Calculated properties

bare molybdenum(110) versus amorphous InGaZnO4, OH coverage 6.9 nm⁻², initial uptake of MoO2Cl2 after the inhibitor (dimethylamino)trimethylsilane (100 Pa; a full layer wherever it stays), precursor partial pressure 10 Pa
functional: transition-state theory on optB88-vdW//r²SCAN+rVV10 (no better than guessing on published processes)
remark: r2SCAN+rVV10 missed its lab check on sticking probabilities; first steps on ideal surfaces, not a film's selectivity; one patch of a glass that a learned potential made; the slab has a lower form; this approach missed its lab check on selectivity; uptake on InGaZnO4 may be too low; uptake on Mo(110) may be too high
log10 of the uptake rate ratio of Mo(110) to InGaZnO4 at 250 °C: 23.5
log10 of the uptake rate ratio of Mo(110) to InGaZnO4 at 400 °C: 19.7